With SevenNet-l3i5 (machine-learned potential), we obtain for Hf₃ZrO₈ (hafnium zirconium oxide) [#115] (biaxially strained by -3% in the (001) plane) a volume of 11 Å³/atom.
With MGGAC, we obtain for Al₂SSe₂ [#109] (uniaxial strain ∥ [110]: -3.6%) a hole mass (harmonic mean over directions) of 0.743 m_e.